{"compound": "KLaTi2O6(100) surface", "space_group": "I-42m", "system": "t_film = 10.9 Å", "method": "MACE-MPA-0 (machine-learned potential)", "surface formation energy [J/m2]": 0.71}
{"compound": "CaBe2Ge2(100) surface", "space_group": "P4/nmm", "system": "t_film = 4.0 Å", "method": "PBEsol+D3", "remark": "doubtful: it includes the strain energy of another functional's geometry", "surface formation energy [J/m2]": 1.27}
{"compound": "Si2CGe(11-20) surface", "space_group": "P3m1", "system": "t_film = 7.0 Å", "method": "GGA-PBEsol", "surface formation energy [J/m2]": 0.90}
{"compound": "MgZnTe2", "space_group": "Pmc21", "system": "(110) surface, 11.6 Å film", "method": "PET-OMat-S (machine-learned potential)", "surface formation energy [J/m2]": 0.23}
{"compound": "rock-salt AlAs(001) surface", "space_group": "Fm-3m", "system": "t_film = 10.5 Å", "method": "PET-MAD-S 1.6 (machine-learned potential)", "surface formation energy [J/m2]": 0.45}
{"compound": "matlockite-type BaFI", "space_group": "P4/nmm", "system": "(100) surface, 13.8 Å film", "method": "GGA-PBE", "surface formation energy [J/m2]": 0.36}
{"compound": "ZrN(10-10) surface", "space_group": "P6_3/mmc", "system": "t_film = 8.2 Å", "method": "MACE-MPA-0 (machine-learned potential)", "surface formation energy [J/m2]": 2.05}
{"compound": "CoAu", "space_group": "P4/mmm", "system": "(110) surface, 3.9 Å film", "method": "r²SCAN", "remark": "doubtful: it includes the strain energy of another functional's geometry", "surface formation energy [J/m2]": 1.35}
{"compound": "Co2FeSi", "space_group": "Fm-3m", "system": "(110) surface, 7.9 Å film", "method": "PET-OMat-S (machine-learned potential)", "surface formation energy [J/m2]": 1.89}
{"compound": "arsenopyrite (FeAsS)", "system": "(001) surface, t_film = 10.5 Å", "method": "PET-OMat-S (machine-learned potential)", "surface formation energy [J/m2]": 0.99}
{"compound": "PtCu", "space_group": "R-3m", "system": "(10-11) surface, 9.2 Å film", "method": "LDA", "surface formation energy [J/m2]": 2.21}
{"compound": "InBTeF4(110) surface", "space_group": "F-43m", "system": "t_film = 5.4 Å", "method": "PET-MAD-S 1.6 (machine-learned potential)", "remark": "doubtful: the cells may differ in a second way, such as a distortion that only some of them made, so their differences needn't come from the stated change", "surface formation energy [J/m2]": -0.30}
{"compound": "hcp Hf", "space_group": "P63/mmc", "system": "(10-10) surface, 8.3 Å film", "method": "MACE-MPA-0 (machine-learned potential)", "surface formation energy [J/m2]": 1.82}
{"compound": "ZnBi(001) surface", "space_group": "Pbca", "system": "t_film = 4.1 Å", "method": "GGA-PBEsol", "surface formation energy [J/m2]": 0.34}
{"compound": "LaGa2(11-20) surface", "space_group": "P6/mmm", "system": "t_film = 10.7 Å", "method": "PET-OMAD-S (machine-learned potential)", "surface formation energy [J/m2]": 0.91}
{"compound": "cubic SrF2", "space_group": "Fm-3m", "system": "(110) surface, 10.4 Å film", "method": "WC", "surface formation energy [J/m2]": 0.70, "expt.": "SrF2 (fluorite, Fm-3m): surface energy 0.26 J/m² (controlled cleavage)"}